DFT results

## AsSbSeTe2, sheet
r2SCAN results
calculated band gap: 0.73 eV

## TiWAgCu2 (space group No. 107)
LAK results
calculated band gap: 0.00 eV